## K3NdV2O8 (P21/m)
DFT-r2SCAN results
remark: 4f levels left out
energy above hull: 0.0 meV/atom
density: 3.69 g/cm³

## NdVO4 (I41/amd)
DFT-r2SCAN results
hole mass (in the ab plane): 3.5 m_e
hole mass (along c): 7.2 m_e

## CaCo (R-3m, #166)
r2SCAN+rVV10 results
reflectance (450 nm): 46 %
reflectance (550 nm): 46 %
reflectance (633 nm): 45 %
reflectance (650 nm): 45 %

## Ba3MgNp2O9 (C2, #5), Mössbauer hyperfine parameters of 237Np
DFT-r2SCAN results
isomer shift against NpAl2 (Np): -39 mm/s

## Cu4Ga3GeSr2 (P-4m2, #115)
DFT-r2SCAN results
interband ε2 (3 eV): 5.3
interband ε2 (5 eV): 6.5

## silver tellurate (Ag2TeO4) (C2/m, #12)
DFT-r2SCAN results
volume: 13 Å³/atom

## K2NaO3Sc (Cmme, #67)
DFT-r2SCAN results
mean electron effective mass: 0.48 m_e

## CeO4U (R-3m, #166)
r2SCAN+U results
hole mass (in the ab plane): 18 m_e
hole mass (along c): 2.5 m_e

## Na3Co(AsO4)(CO3) (P21)
r2SCAN+U results
field gradient Vzz (As): -1.13 ×10²¹ V/m²
field gradient's asymmetry (As): 0.45
quadrupole coupling size (As): 8.48 MHz
highest NQR line (As): 4.38 MHz

## GePdSc (Pnma, #62)
DFT-r2SCAN results
colour CIELAB (L*): 74
colour CIELAB (a*): 1
colour CIELAB (b*): 1
colour CIELAB (C*): 1

## AgCa2NZn (P2_1/m, #11)
DFT-r2SCAN results
formation energy: -0.6 eV/atom

## B2Fe5Y (Immm, #71)
DFT-r2SCAN results
elastic constant (C44): 90.2 GPa
elastic constant (C55): 159 GPa
elastic constant (C66): 142 GPa

## Sc2WFe3 (P63/mmc)
DFT-r2SCAN results
reflectance (450 nm): 48 %
reflectance (550 nm): 52 %
reflectance (633 nm): 56 %
reflectance (650 nm): 57 %

## Rb5SbO5 (C2/c)
DFT-r2SCAN results
volume: 21 Å³/atom

## As2BaFeO8 (C2, #5)
r2SCAN+U results
site moments (Fe): 4.02 μB

## AsCaCrO5 (C2/c, #15)
r2SCAN+U results
remark: elastically unstable
elastic constant (C44): 31.7 GPa
elastic constant (C55): 78.0 GPa
elastic constant (C66): 36.4 GPa
elastic constant (C15): 33.0 GPa
elastic constant (C25): 0.6 GPa
elastic constant (C35): -22.5 GPa

## Tl2MnCr3F12 (R-3m)
r2SCAN+U results
nearest neighbours (Cr–F): 1.92 Å
nearest neighbours (Mn–F): 2.10 Å
nearest neighbours (Tl–F): 2.77 Å

## NiY2 (Cmc2_1, #36)
DFT-r2SCAN results
electrons per atom (filled shells, Y 4d): 2.1
band centre from the Fermi level (filled shells, Y 4d): -1.56 eV
electrons per atom (filled shells, Ni 3d): 8.9
band centre from the Fermi level (filled shells, Ni 3d): -1.97 eV

## La4Te2S3 (Cmce)
r2SCAN+rVV10 results
mean Bader basin volume (La): 22.7 Å³
mean Bader basin volume (Te): 39.0 Å³
mean Bader basin volume (S): 27.2 Å³

## In5SnY6 (Immm, #71)
DFT-r2SCAN results
interband ε2 (0.5 eV): 28
interband ε2 (0.75 eV): 29
interband ε2 (1 eV): 41
interband ε2 (1.25 eV): 40
interband ε2 (1.5 eV): 31
interband ε2 (2 eV): 23

## Au2BiNa4P (Amm2, #38)
r2SCAN shifted to the HSE06 gap + SOC results
refractive index at long wavelengths: 3.84
electronic permittivity: 14.8
refractive index at 589 nm: 3.46
birefringence at long wavelengths: 1.887
birefringence at 589 nm: 1.879
onset of direct absorption at 1 per μm: 0.64 eV

## CHf6N (P-31c, #163)
DFT-r2SCAN results
electrons per atom (filled shells, Hf 5d): 2.9
band centre from the Fermi level (filled shells, Hf 5d): -1.77 eV
electrons per atom (filled shells, C 2p): 3.4
band centre from the Fermi level (filled shells, C 2p): -3.26 eV
electrons per atom (filled shells, N 2p): 4.1
band centre from the Fermi level (filled shells, N 2p): -4.95 eV

## Co2Ge3Ho3 (Cmcm, #63)
DFT-r2SCAN results
largest spin moment within a sphere without 4f moments: 1.26 μB
best other order less best altermagnet: -40 meV per magnetic atom

## P5ScY4 (I4/m, #87)
DFT-r2SCAN results
elastic constant (C11): 197 GPa
elastic constant (C12): 45.8 GPa
elastic constant (C13): 32.4 GPa
elastic constant (C33): 208 GPa
elastic constant (C44): 51.4 GPa
elastic constant (C66): 64.6 GPa

## AlBr3·6H2O (R-3c)
r2SCAN+rVV10 results
energy above hull: 0.0 meV/atom
cohesive energy: 3.64 eV/atom
density: 2.42 g/cm³
expt.: density 2.54 g/cm³

## Ca3Cu7Si4 (C2/m)
DFT-r2SCAN results
permittivity at 633 nm (ε1): 0.58
permittivity at 633 nm (ε2): 19

## Cl2I4In2Zr (C2/m, #12)
r2SCAN+rVV10 results
mean electron effective mass: 0.99 m_e

## Cs6HgS4 (P63mc)
r2SCAN+rVV10 results
mean Bader basin volume (Cs): 37.9 Å³
mean Bader basin volume (Hg): 24.3 Å³
mean Bader basin volume (S): 36.6 Å³

## LaCu4Au8 (I4/mmm)
DFT-r2SCAN results
colour CIELAB (L*): 82
colour CIELAB (a*): 3
colour CIELAB (b*): 9
colour CIELAB (C*): 9

## HgRh(SO4)2 (P-1)
DFT-r2SCAN results
distance to the next valence band of its spin: 0.52 eV

## Sr2MgTeO6 (C2/m)
GW (G0W0 from r2SCAN) results
computed band gap: 5.6 eV

## Y2AuGa (P21/m)
DFT-r2SCAN results
permittivity at 633 nm (ε1): -4.4
permittivity at 633 nm (ε2): 16